Simulation summary

compound, space group, case, theory, "defect's formation energy in mid-gap, under the growth that favours it [eV]"
Al3Zn2Cd2Cu3Te8Se2, #5, hydrogen interstitial defect, "the study of a defect (r2SCAN, against HSE06's band edges)", 1.54
Al3YS6, #146, beryllium dopant on an aluminum site, "the study of a defect (r2SCAN, against HSE06's band edges)", 0.36